Zn3Cd2MgO6 (Pm, No. 6) / MACE-MPA-0 (machine-learned potential) (remark: doubtful: the cell and its end members may not have kept one structure) / energy of mixing from MgZnO2 and CdZnO2 in the Pm structure: 42.80 meV/atom